## Br-substituted a-HfO$_{2}$ that started with 6.7 OH per nm², with 3.3 Br per nm² replacing OH, recoil ejection of Br from the surface, kick along the outward normal to the Br atom, which has 2 Br-Hf bonds to the surface and lies 2.00 Å below the highest atom, 1.19 nm² cell at 0 K
r²SCAN results
remark: not checked against measurements; a learned potential made the glass
single-point removal energy of neutral Br with no geometry optimization: 5.19 eV

## Cl-modified Al(111) (3.6 Cl nm⁻² added to the bare surface), recoil ejection of AlCl from the surface, kick along the outward normal to the group fragment of 1 Al and 1 Cl as a whole, which has 2 Al-Al and 2 Al-Cl bonds to the surface and whose Al lies 1.65 Å below the highest atom, 0.83 nm² cell at 0 K
PBEsol on r²SCAN geometries results
remark: the same calculation in r2SCAN missed its lab check on differences between elements' cohesive energies
frozen-atom removal energy (to take neutral fragment of 1 Al and 1 Cl far away with every atom frozen): 2.99 eV

## Ge(100)-(2×1):Cl with one Cl per dimer Ge atom, recoil ejection of GeCl from the surface, kick 25° from the outward normal at a random open azimuth to the group GeCl as a whole, which has 3 Ge-Ge bonds to the surface and whose Ge lies 2.03 Å below the highest atom, 1.28 nm² cell at 0 K
HSE06 on r²SCAN geometries results
remark: the same calculation in r2SCAN missed its lab check on differences between elements' cohesive energies
rigid separation energy of neutral GeCl from the surface (no atoms relaxed): 4.87 eV

## TiN(100) with each replaced N exchanged for 2 O, 1.4 per nm², starting from the bare surface, recoil ejection of TiO2 from the surface, kick along the outward normal to the group TiO2 as a whole with ligands that it shared with its neighbours, which has 4 Ti-N and 4 O-Ti bonds to the surface and whose Ti lies 1.65 Å below the highest atom, 0.71 nm² cell at 0 K
r²SCAN results
remark: not checked against measurements
rigid separation energy of neutral TiO$_{2}$ from the surface (no atoms relaxed): 11.78 eV

## α-cristobalite SiO2(101) with 4.9 F per nm², then modified (added HF: 4.9 per nm²), recoil ejection of HF from the surface, kick along the outward normal to the group HF as a whole, which has no covalent bonds to the surface and whose F lies 1.21 Å below the highest atom, 1.63 nm² cell at 0 K
r²SCAN+rVV10 on r²SCAN geometries results
remark: not checked against measurements
rigid separation energy of neutral HF from the surface (no atoms relaxed): 1.20 eV

## unterminated wurtzite-phase ZnO(10$\bar{1}$0), recoil ejection of Zn from the surface, kick 25° from the outward normal at a random open azimuth to the Zn atom, which has 3 Zn-O bonds to the surface and lies 0.34 Å below the highest atom, 1.34 nm² cell at 0 K
HSE06 on r²SCAN geometries results
remark: not checked against measurements
single-point removal energy of neutral Zn with no geometry optimization: 6.75 eV

## a-Al$_{2}$O$_{3}$ with F (reconstructed), recoil ejection of AlF2 from the surface, kick along the outward normal to the group AlF2 as a whole with ligands that it shared with its neighbours, which has 4 Al-O and 2 F-Al bonds to the surface and whose Al lies 2.99 Å below the highest atom, 1.11 nm² cell at 0 K
PBEsol on r²SCAN geometries results
remark: not checked against measurements; a learned potential made the glass
rigid separation energy of neutral AlF$_{2}$ from the surface (no atoms relaxed): 12.38 eV

## Si(111), with one H on each top Si atom, recoil ejection of H from the surface, kick 25° from the outward normal at a random open azimuth to the H atom, which has 1 H-Si bond to the surface and is outermost, 1.15 nm² cell at 0 K
r²SCAN results
remark: this method missed its lab check on differences between elements' cohesive energies
single-point removal energy of neutral H with no geometry optimization: 3.51 eV

## Cl-modified Mo(110) (7.2 Cl nm⁻² added to the bare surface), recoil ejection of MoCl from the surface, kick along the outward normal to the group MoCl as a whole with ligands that it shared with its neighbours, which has 10 Mo-Mo, 1 Mo-Cl and 2 Cl-Mo bonds to the surface and whose Mo lies 1.90 Å below the highest atom, 0.84 nm² cell at 0 K
r²SCAN results
remark: this method missed its lab check on differences between elements' cohesive energies
rigid separation energy of neutral MoCl from the surface (no atoms relaxed): 8.16 eV

## H-modified Cu(111) (13.7 H nm⁻² added to the bare surface), recoil ejection of H from the surface, kick along the outward normal to the H atom, which has 3 H-Cu bonds to the surface and is outermost, 0.66 nm² cell at 0 K
PBEsol on r²SCAN geometries results
remark: the same calculation in r2SCAN missed its lab check on differences between elements' cohesive energies
single-point removal energy of neutral H with no geometry optimization: 2.77 eV

## bare bixbyite In2O3(111), recoil ejection of In from the surface, kick along the outward normal to the In atom, which has 5 In-O bonds to the surface and lies 0.87 Å below the highest atom, 1.78 nm² cell at 0 K
RPBE on r²SCAN geometries results
remark: not checked against measurements
single-point removal energy of neutral In with no geometry optimization: 10.14 eV

## reconstructed clean β-Ga$_{2}$O$_{3}$(010), recoil ejection of Ga from the surface, kick 50° from the outward normal at a random open azimuth to the Ga atom, which has 4 Ga-O bonds to the surface and lies 0.29 Å below the highest atom, 1.37 nm² cell at 0 K
r²SCAN results
remark: not checked against measurements
single-point removal energy of neutral Ga with no geometry optimization: 11.19 eV